We ran r²SCAN+U on FePd₁₅O₁₆ (space group Fmmm) (remark: the magnetic order is undecided) and found that its net magnetic moment μ is 0.12 μB/atom.
We ran r²SCANh on Li2VO3 (space group C2/m) and found that its cell volume per atom is 8.4 A^3/atom.
We ran r2SCAN on Ti₂Ta₂O₉ (space group I4₁/amd) and found that its ρ is 6.05 g/cc, its formation energy with respect to competing phases is 12 meV per atom and its cohesive energy of the solid is 7.10 eV per atom.
When ThFe₂Si₂ (space group I4/mmm) is calculated with PBEsol, the enthalpy of formation is -0.76 eV per atom.